Calculated properties

Compound & Space group & System & Method & Remark & ω$_{max}$(Γ) [1/cm] \\
\hline
Al4N2PAs & R3m & - & DFT (r2SCAN) & without LO-TO splitting & 730 \\
SnAgRbCl$_{6}$ & #149 & keeping the CsAgSnCl$_{6}$ lattice & hybrid DFT (HSE06) & without LO-TO splitting & 296 \\
ordered CaHf$_{0.5}$Zr$_{0.5}$Sb$_{0.5}$P$_{1.5}$ & #6 & +0.5% (001) biaxial strain & DFT (r2SCAN) & without LO-TO splitting & 312 \\
MgCd3SeTe3 & R3m & - & SevenNet-0 (machine-learned potential) & without LO-TO splitting & 238 \\
HgRh$_{2}$Nb & #139 & - & hybrid DFT (HSE06) & without LO-TO splitting & 192 \\
NiAs-type SnPt & - & +1.5% biaxial strain in (0001), no Poisson relaxation & hybrid DFT (HSE06) & without LO-TO splitting & 188 \\
InYSe$_{3}$ & #160 & - & MACE-MPA-0+D3(BJ) (machine-learned potential) & without LO-TO splitting & 245 \\
SnNi & #194 & - & WC & without LO-TO splitting & 256 \\